Simulation summary

HSE06 ΔSCF on r²SCAN+rVV10 geometries predicts that a surface O atom (bonded to 3 Zr, and to Mo of the adsorbate; 1.1 Å below the adsorbate-free surface's top heavy atom) beside the adsorbed product of the step O-H* + MoO2Cl2 → O-MoO2Cl* + HCl on hydroxylated (-111) face of monoclinic-phase ZrO2 bearing 4.5 bridging OH groups per square nanometer (coverage = 0.75/nm2) (remark: its lab check passed, but had no case like this; the product may have lower forms) has an O 1s binding energy (referenced to the vacuum level of the adsorbate-free surface, calibrated to one measured line) of 534.73 eV and an O 1s CLS relative to the substrate component of 0.10 eV.

r²SCAN+rVV10 predicts that aluminum (110) surface, bare before adsorption, with 13.3 × 10¹⁴ S atoms/cm² adsorbed (simulation cell with a 0.90 nm² cross-section parallel to the surface) (remark: a rebuilt layer, which a real surface needn't reach) has a mean net atomic charge (Bader) before modification, surface Al that gains 1 added S neighbors of 0.07 e, a mean net atomic charge (Bader) after modification, surface Al with 1 added S neighbors of 0.43 e, an initial mean bond distance to back-bonded Al neighbours, intact bonds, for surface Al that takes up 1 added S of 2.834 Å and a post-modification average Al–Al back-bond distance (unbroken bonds) at surface Al sites with 1 added S of 2.857 Å.

transition-state theory on ωB97M-V//r²SCAN+rVV10 gives the reaction BuPO3H2 → PC4H11O3(H)* (in which the surface's O-H bond parts, with what it took from the surface in brackets; BuPO3H2 = butylphosphonic acid) on a-WO3 surface (4.1 OH nm⁻²) representing the native oxide of tungsten (lateral cell area 1.46 nm², under 10 Pa of gas) (remark: r2SCAN+rVV10 missed its lab check on sticking probabilities; no saddle was found; one patch of a glass that a learned potential made) a log10 of the forward turnover frequency in s⁻¹ at 250 °C, neglecting the reverse reaction of 4.3.

transition-state theory with Eckart tunneling on ωB97M-V//ωB97X-D3(BJ) predicts that the gas-phase abstraction Rh(C2H4)2(acac) + CH3 → Rh(CH3C(O)CHC(CH2)O)(C2H4)2 + CH4 (acac: acetylacetonate) (remark: not checked against measurements) has a log10 of the reaction efficiency k/k_coll at 100 °C in the high-pressure limit of -8.4, a log10 of the reaction efficiency k/k_coll at 200 °C in the high-pressure limit of -7.5, a log10 of the reaction efficiency k/k_coll at 300 °C in the high-pressure limit of -6.9 and a log10 of the reaction efficiency k/k_coll at 400 °C in the high-pressure limit of -6.4.

r2SCAN gives an O vacancy holding one H in amorphous In-Ga-Zn oxide (In:Ga:Zn = 3:2:1) (Fermi level at the conduction band minimum, against ½O2 and ½H2) (remark: a learned potential made the glass; not checked against measurements; some of its traps are shallow in r2SCAN, and may ionise in a larger cell) a formation energy spread (1σ) over sites at charge -1 of 0.43 eV.

r²SCAN+rVV10 gives a free-standing (0001) film of 12 cation layers cut from layered hexagonal (P63/mmc) AlN (indexed on a 3.3 × 3.3 × 4.1 Å cell, bare) (remark: not checked against measurements) an average cation Bader charge in cation layer 1 from the surface (averaged over both surfaces) of 2.41 e, an average cation Bader charge in cation layer 2 from the surface (averaged over both surfaces) of 2.45 e, an average cation Bader charge in cation layer 3 from the surface (averaged over both surfaces) of 2.45 e, an average cation Bader charge in cation layer 4 from the surface (averaged over both surfaces) of 2.45 e, an average cation Bader charge in cation layer 5 from the surface (averaged over both surfaces) of 2.45 e and an average cation Bader charge in cation layer 6 from the surface (averaged over both surfaces) of 2.45 e.

PBEsol ΔSCF on r²SCAN+rVV10 geometries predicts that a Cl atom (bonded to Si of the surface) of reacted Cl2 (split into CH3Cl (with CH3 from the slab, with no bond to the surface) and Cl (on Si)) on α-cristobalite SiO2(101) with a surface Si–CH3 density of 4.9 nm⁻² (coverage = 0.61/nm2) (remark: its lab check passed, but had no case like this; other products may be lower) has a Cl 2p3/2 binding energy (referenced to the vacuum level of the adsorbate-free surface, calibrated to one measured line) of 204.86 eV.

B2GP-PLYP-D3(BJ)//ωB97X-D3(BJ) gives the gas-phase ion-pair formation e⁻ + Rh(C5Me5)(CO) → Rh(C5Me5)⁻ + CO⁺ + e⁻ (remark: not checked against measurements; a ground state's spin is unsure) a thermochemical threshold Eth(0 K) of 15.98 eV.